Ta2GaC (R3m, No. 160) / r²SCAN+SOC / volume 14 Å³ per atom
LiBaInSb2 (I-4m2, No. 119) / DFT (LDA) / volume 28 Å³ per atom